DFT results

Crystal; Space group; Method; Result
Mg2In3VS8; R-3m; HSE; calculated E_gap 2.06 eV
CaY2S4; Fd-3m; r2SCAN+rVV10; E(VB) − E(VB−1) 0.00 eV